amorphous InGaZnO4 of low density (4.75 g/cm³), O atom (bonded to 3 In and 1 Zn; 2.71 Å from the defect) at an O vacancy (charge 0; the missing O was bonded to 3 In; nearest metals In at 1.8 Å, In at 1.9 Å, In at 2.3 Å, Ga at 3.2 Å and Zn at 3.6 Å); LAK on r2SCAN geometries (remark: such values missed their lab check; a learned potential made the glass; the sign means little, as η is near 1); ¹⁷O quadrupole coupling C_Q (eQV_zz/h): 1.88 MHz